{"formula": "cubic CuCo4GaS8", "sg": "F-43m", "case": "(110) facet, terminated by CuCo2GaS4 over 2 S, from the bulk band edges", "xc": "r2SCAN", "conduction band minimum below the vacuum level [eV]": 4.7}
{"formula": "orthorhombic PbCrO(BO3)", "sg": "Pnma", "case": "(101) facet, terminated by O over B, Pb, 2 O, Pb and O, from the bulk band edges", "xc": "HSE06", "conduction band minimum below the vacuum level [eV]": 3.2}
{"formula": "tetragonal YbHCl", "sg": "P4/nmm", "case": "(001) facet, terminated by Cl over Yb, from the bulk band edges", "xc": "r2SCAN", "conduction band minimum below the vacuum level [eV]": 2.6}
{"formula": "BaS3", "sg": "P-421m", "case": "(101) surface, ending in S over Ba, from the bulk band edges", "xc": "HSE06", "conduction band minimum below the vacuum level [eV]": 2.6}
{"formula": "B4 MgSe", "case": "(11-20) facet, terminated by MgSe over MgSe, from the bulk band edges", "xc": "r²SCAN+rVV10", "conduction band minimum below the vacuum level [eV]": 3.2}
{"formula": "BiNiO3", "sg": "P21/m", "case": "(110) surface, ending in O over Bi2O, from the bulk band edges", "xc": "r²SCAN+U", "conduction band minimum below the vacuum level [eV]": 4.0}
{"formula": "Mg2TiO4", "sg": "P4122", "case": "(100) surface, ending in half a plane of O over Mg3TiO4, 2 O and 2 Ti, from the bulk band edges", "xc": "r2SCAN", "conduction band minimum below the vacuum level [eV]": 3.3}
{"formula": "rhombohedral Hf2Ru3Sb2", "sg": "R3m", "case": "(01-12) facet, terminated by Ru over 2 Hf, from the bulk band edges", "xc": "HSE06", "conduction band minimum below the vacuum level [eV]": 2.7}
{"formula": "orthorhombic MgNb2O4", "sg": "Pbcm", "case": "(110) facet, terminated by 2 Nb over 3 O, from the bulk band edges", "xc": "r2SCAN", "conduction band minimum below the vacuum level [eV]": 2.7}
{"formula": "In2GeSe", "sg": "I-42d", "case": "(101) surface, ending in half a plane of In over Se, from the bulk band edges", "xc": "HSE06", "conduction band minimum below the vacuum level [eV]": 4.8}
{"formula": "monoclinic ordered AgIn0.5Ga0.5TeSe", "sg": "C2", "case": "(20-1) facet, terminated by AgInTe2 over AgGaSe2, from the bulk band edges", "xc": "r²SCAN+rVV10", "conduction band minimum below the vacuum level [eV]": 4.8}
{"formula": "Rb2Gd4Cu4S9", "sg": "C2/m", "case": "(100) surface, ending in half a plane of S over Rb, from the bulk band edges", "xc": "r2SCAN", "conduction band minimum below the vacuum level [eV]": 3.0}
{"formula": "tetragonal ordered Mg0.4Hg0.2Zn0.4Se", "sg": "I-4m2", "case": "(100) facet, terminated by Mg2HgZn2Se5 over Mg2HgZn2Se5, from the bulk band edges", "xc": "HSE06", "conduction band minimum below the vacuum level [eV]": 4.2}
{"formula": "usovite (Ba2CaMgAl2F14)", "case": "(100) facet, terminated by F over Ba, from the bulk band edges", "xc": "HSE06", "conduction band minimum below the vacuum level [eV]": -0.8}
{"formula": "monoclinic K2B12F12", "sg": "C2/c", "case": "(010) facet, terminated by 2 F over half a layer of K and 2 F, from the bulk band edges", "xc": "r2SCAN", "conduction band minimum below the vacuum level [eV]": 3.2}
{"formula": "Ta2O5", "sg": "C2/m", "case": "(311) surface, ending in half a plane of O over Ta, half a plane of O and O, from the bulk band edges", "xc": "HSE06", "conduction band minimum below the vacuum level [eV]": 6.1, "measured": "Ta2O5 (phase not stated): electron affinity = 3.3 eV"}